crystal, space group, system, functional, remark, "distance from the Pt atom to its nearest neighbour, O (charge -1) [Å]", displacement of the Pt atom from the lattice site (charge -1) [Å], "distance from the Pt atom to its nearest neighbour, O (charge -2) [Å]", displacement of the Pt atom from the lattice site (charge -2) [Å], "distance from the Pt atom to its nearest neighbour, O (charge -4) [Å]", displacement of the Pt atom from the lattice site (charge -4) [Å]
alpha-O2Te, "P4_12_12, no. 92", Pt dopant on a Te site, DFT-r2SCAN, this charge state isn't settled, 1.97, 0.46, 2.04, 0.62, 2.07, 0.29